Simulation summary

amorphous In-Zn oxide (In:Zn = 1:1), In atom (bonded to 5 O; 2.65 Å from the defect) at an O vacancy holding two H (charge +2; as one H on metal and a hydroxyl; the missing O was bonded to 3 In; nearest metals In at 1.9 Å, In at 2.3 Å, In at 2.7 Å, Zn at 3.3 Å and Zn at 3.4 Å)
functional: r2SCAN meta-GGA
remark: not checked against measurements; a learned potential made the glass; includes a lasting rearrangement of the glass; without the cell's charged background, about 0.2 eV higher per unit of positive charge; with the core hole its sign may differ
initial-state indium 1s core-electron binding energy minus its mean value in the film without defects: 0.36 eV
In 1s binding energy shift in the initial-state approximation, relative to the same atom without the defect: 0.02 eV

clean (100) surface of silicon with buckled dimers in a p(2×2) arrangement, one impact of a neutral 25 eV Br atom, normal incidence, aimed 0.1 Å from the topmost Si atom, impact parameters 0.10 Å to top-layer Si and 1.82 Å to Si lying 1.4 Å below the top, slab temperature 0 K, depth measured from the topmost host atom (negative above it)
functional: r2SCAN molecular dynamics
remark: one trajectory, not a mean
nearest-neighbor distance of the projectile at t = 1.1 fs: 3.97 Å
nearest-neighbor distance of the projectile at t = 9.1 fs: 3.34 Å
nearest-neighbor distance of the projectile at t = 17 fs: 2.70 Å
nearest-neighbor distance of the projectile at t = 24.7 fs: 2.05 Å
nearest-neighbor distance of the projectile at t = 33 fs: 1.60 Å
nearest-neighbor distance of the projectile at t = 48 fs: 2.54 Å

(101) surface of α-cristobalite SiO$_{2}$ with 4.9 Q³ silanols/nm², band of the C-H stretch of CH bonded to two C and Ir (4 modes per cell) at the reacting site after the step O-H* + Ir(MeCp)(chd) → O-Ir(chd)* + MeCpH (chd = 1,3-cyclohexadiene), simulation cell of 1.6 nm²
functional: DFT (PBEsol)
remark: the product may have lower forms
average length of the stretching bonds: 1.097 Å

wurtzite GaN (P63mc), Mn on Ga's site next to interstitial Be, in its lowest form at each charge
functional: HSE06 hybrid DFT
remark: not checked against measurements
(+2/+1) charge transition level above the VBM at -1.5% hydrostatic volume change: 0.757 eV
(+2/+1) charge transition level above the VBM at +1.5% hydrostatic volume change: 0.741 eV
(+2/+1) charge transition level above the VBM at -2% biaxial strain in the (001) plane: 0.535 eV
(+2/+1) charge transition level above the VBM at +2% biaxial strain in the (001) plane: 0.816 eV
ε(+2/+1) − E$_{VBM}$ for the lowest-energy orientation under [100] uniaxial stress at -1% strain: 0.660 eV
ε(+2/+1) − E$_{VBM}$ for the lowest-energy orientation under [100] uniaxial stress at +1% strain: 0.741 eV

chlorine loss from adsorbed SiBrCl (SiBrCl* → SiBr* + Cl*) on the Mo/Si-terminated (110) slab of tetragonal MoSi$_{2}$
functional: harmonic transition-state theory on r2SCAN+rVV10//rev-vdW-DF2
remark: the same calculation in rev-vdW-DF2 missed its lab check on barriers; the saddle is mainly another motion than the bond's breaking
base-10 logarithm of the forward reaction rate constant in s⁻¹ at 200 °C: 8.2
base-10 logarithm of the forward reaction rate constant in s⁻¹ at 300 °C: 8.9
base-10 logarithm of the forward reaction rate constant in s⁻¹ at 400 °C: 9.5
log10 of the reverse rate constant in s⁻¹ at 300 °C, per site at unit coverages: 7.3

aqueous cleavage of the Ge-Ge bond of Ge(OGeH3)3-GeH3 (a cluster model of germanium under its native oxide) by HF, 3 extra explicit H2O, [etchant] = 1 M, associative pathway
functional: ωB97M-V/SMD//B3LYP-D4
remark: this method missed its lab check
relative Gibbs energy of the post-reaction complex (25 °C, separated reactants as zero): 9.6 kJ/mol

SiH2(NEt2)2 adsorbed on Ge(100)-(2×1), with one Cl on each dimer atom, molecularly adsorbed at 0.39 per nm²
functional: rev-vdW-DF2//r2SCAN+rVV10
remark: not checked against measurements
E$_{slab}$+ads − E$_{slab}$ − E$_{ads}$,free: -0.47 eV

clean Ir(111), band of the antisymmetric Mo-Cl stretch of Cl bonded to Ir and Mo (one mode per cell) at the reacting site after the step MoOCl4 → MoOCl3* + Cl*, simulation cell of 1.0 nm²
functional: r2SCAN+rVV10
remark: the product may have lower forms
average length of the stretching bonds: 2.392 Å
interatomic force constant along the bond axis, from the Cartesian Hessian: 6.4 eV/Å²
contribution of the assigned motion to the band: 78 %

slab model of the tetragonal ZrO$_{2}$ (110) surface (P42/nmc, free-standing, 6 cation layers), planes indexed in a 3.6 Å × 3.6 Å × 5.2 Å cell, 3 O → 2 N exchanges at a coverage of 1 per 26 Å² cell on each face
functional: HSE06 on r2SCAN+rVV10 geometries
remark: not checked against measurements; it may have no barrier to the lower form; only metastable; the k-mesh can miss a band edge
E$_{vac}$ − E$_{VBM}$ averaged over both surfaces: 7.37 eV
electron affinity χ (two-surface average): 3.37 eV
computed energy gap (counting any surface states): 4.01 eV

WO$_{3}$(001) (monoclinic, clean surface), recoil ejection of WO from the surface, recoil group: whole WO, direction: outward normal, W-O bonds to surface: 5, depth of group's W below highest atom: 1.65 Å, cell: 1.08 nm², temperature: 0 K
functional: r2SCAN molecular dynamics
remark: not checked against measurements; may be off, as the trajectory didn't conserve energy well
kinetic energy left in the outward centre-of-mass motion of WO$_{3}$ once free of the surface, estimated for a recoil of 13.67 eV: 0.83 eV

a-In-Zn-O (cation ratio In:Zn = 1:3), Zn atom (bonded to 5 O at 1.96 to 2.13 Å), quenched, defect-free, sample ID 7
functional: r2SCAN with semicore states
remark: such values missed their lab check; a learned potential made the glass; the sign means little, as η is near 1
C_Q (e²qQ/h) of ⁶⁷Zn: 10.0 MHz

bare Ru(0001), band of the symmetric C-H stretch of CH3 bonded to three Ru (one mode per cell) at the reacting site before the step Me* → CH2* + H* (earlier: Me is adsorbed alone), 1.0 nm² cell
functional: rev-vdW-DF2
remark: such values missed their lab check in r2SCAN+rVV10
harmonic wavenumber: 2698 cm^-1

a-In–Ga–Zn–O with cation ratio In:Ga:Zn = 1:4:1, Ga atom (bonded to 4 O at 1.82 to 1.86 Å) (the 2nd highest in coupling of 3 such), quenched, defect-free, sample ID 3
functional: LAK on r2SCAN geometries
remark: such values missed their lab check; a learned potential made the glass
C_Q (e²qQ/h) of ⁷¹Ga: 16.2 MHz

an extra Ni atom in silicon-rich hydrogenated amorphous silicon nitride (SiN:H) with 13% H, charge 0, mean over cells' lowest sites
functional: r2SCAN meta-GGA
remark: not checked against measurements; the glass is a bond-switching model; the glass settled further in some cells
E$_{sol}$ (ref. bulk Ni): 0.79 eV
incorporation energy relative to an isolated Ni atom: -3.80 eV

reactant adduct of the vapor-phase abstraction step Ta(CH$_{3}$O)$_{5}$ + O → Ta(CH$_{3}$O)$_{4}$(HCHO) + OH, in the S = 1 spin state
functional: PW6B95-D3(BJ)//ωB97X-D3(BJ)
remark: not checked against measurements
H − H(separated reactants) at 298 K: -77.0 kJ/mol

S adsorbed on clean Al(100), coverage 3.1 nm⁻², removal of one surface atom as Al(g), cell area 1.27 nm²
functional: RPBE//r2SCAN+rVV10
remark: not checked against measurements; a rebuilt layer, which a real surface needn't reach; an upper bound
E$_{rem}$, lowest value among the sites found, any ligands sourced from the surface: 3.45 eV

a-Ga-Zn-O (cation ratio Ga:Zn = 2:1), O atom (bonded to 3 Ga; 2.73 Å from the defect) at an O vacancy holding one H (charge +1; as H on metal; the missing O was bonded to 3 Ga; nearest metals Ga at 1.8 Å, Ga at 1.9 Å, Ga at 2.8 Å, Ga at 3.5 Å and Ga at 3.7 Å)
functional: r2SCAN meta-GGA
remark: not checked against measurements; a learned potential made the glass; includes a lasting rearrangement of the glass; without the cell's charged background, about 0.2 eV higher per unit of positive charge; with the core hole its sign may differ
initial-state oxygen 1s core-electron binding energy minus its mean value in the film without defects: 0.70 eV
O 1s binding energy shift in the initial-state approximation, relative to the same atom without the defect: 0.06 eV

β-Ga$_{2}$O$_{3}$, complex of C incorporated on the O sublattice and Ca incorporated on the Ga sublattice, charge 0, spin 1/2, on the O site with 3 Ga at a mean 1.91 Å and the Ga site with 6 O at a mean 2.00 Å, about C1 symmetry, nucleus: O with 1 C at 1.42 Å and 2 Ga at 1.91 to 2.18 Å, 1.42 Å from the atom with the most spin
functional: HSE06 hybrid DFT
net p-electron spin within the atom's projector augmented-wave sphere: 0.099 electrons

a-In–Ga–Zn–O with cation ratio In:Ga:Zn = 5:1:3, O atom (bonded to 2 In and 2 Zn; 4.00 Å from the defect) at interstitial H (charge +1; as a hydroxyl; nearest metals In at 2.6 Å, In at 2.6 Å, In at 2.7 Å, In at 2.7 Å and In at 2.8 Å)
functional: HSE06 on r2SCAN geometries
remark: such values missed their lab check; a learned potential made the glass
¹⁷O quadrupole coupling constant (C_Q): 2.32 MHz

the aqueous cleavage of the Sn-O bond of SnF3-OSn(OH)3 (a cluster model of SnO2) by HF with H3O⁺, 3 further explicit waters, etchant at 1 mol/L, its parts already together, a path on which the metal first binds the new group
functional: PBE0-D3(BJ)/SMD//B3LYP-D4
remark: this method missed its lab check; the metal has fewer neighbors than in many solids, so may react far more easily than its film; the metal may hold too few waters; ωB97M-V's barriers on metals are below measured ones; forms with a further bridge, which can be much lower, were left out
ΔG‡ at 25 °C (maximum rise in G from the reactants or any prior minimum): 68.7 kJ/mol
decadic logarithm of the Eyring–Polanyi rate per bond in s⁻¹ at 25 °C with the pre-formed etchant complex at 1 mol dm⁻³: 0.8

SiH2CH3 adsorbed on Si-terminated tetragonal WSi2(112) precovered with 16.9 F per nm², 1.24 nm² cell
functional: optB88-vdW//rev-vdW-DF2
remark: the same calculation in rev-vdW-DF2 missed its lab check on clean surfaces; the surface itself rearranges; the layer rearranges into a lower form than its reference; an adsorbed state may be short-lived; the layer has a lower arrangement that the search missed; may include a further rebuilding of the surface
E$_{ads}$ − E$_{ads}$(clean surface), positive if weaker: 1.07 eV

protolytic elimination of HBr from TiH$_{2}$Br$_{2}$ + H$_{2}$ to form TiH$_{3}$Br in the gas phase
functional: collision-limit rate theory on PBE0-D3(BJ)//ωB97X-D3(BJ)
remark: the same calculation in ωB97M-V missed its lab check on rates; no saddle was found, and the real rate may be far lower
log10 of an upper bound on the high-pressure-limit rate coefficient in cm³ molecule⁻¹ s⁻¹ at 100 °C: -36.0
log10 of an upper bound on the high-pressure-limit rate coefficient in cm³ molecule⁻¹ s⁻¹ at 200 °C: -30.1
log10 of an upper bound on the high-pressure-limit rate coefficient in cm³ molecule⁻¹ s⁻¹ at 300 °C: -26.2
log10 of an upper bound on the high-pressure-limit rate coefficient in cm³ molecule⁻¹ s⁻¹ at 400 °C: -23.5

amorphous In-Zn oxide (In:Zn = 1:5), O atom (bonded to 4 Zn at 1.93 to 2.09 Å), defect-free, quenched sample 5
functional: r2SCAN with semicore states
remark: such values missed their lab check; a learned potential made the glass
¹⁷O quadrupole coupling constant (C_Q): -2.51 MHz

a-In-Ga-O (cation ratio In:Ga = 1:2), O atom (bonded to 2 In and 2 Ga; 3.16 Å from the defect) at an O vacancy holding two H (charge +2; as one H on metal and a hydroxyl; the missing O was bonded to 3 Ga; nearest metals Ga at 1.8 Å, Ga at 2.3 Å, Ga at 2.7 Å, Ga at 3.0 Å and Ga at 3.0 Å)
functional: r2SCAN meta-GGA
remark: such values missed their lab check; a learned potential made the glass; the sign means little, as η is near 1
¹⁷O quadrupole coupling constant (C_Q): 2.28 MHz
EFG tensor asymmetry: 0.99